Computed values

According to HSE06@PBE, an atomically thin sheet of hexagonal InS in P6₃/mmc (4 monolayers) has a CBM depth below vacuum of 4.59 eV.

At the GGA-PBE level, the (112̄0) facet of trigonal ordered Mg₀.₅Zn₀.₅O in P3m1 (thickness t = 8.2 Å) shows a CBM depth below vacuum of 3.16 eV.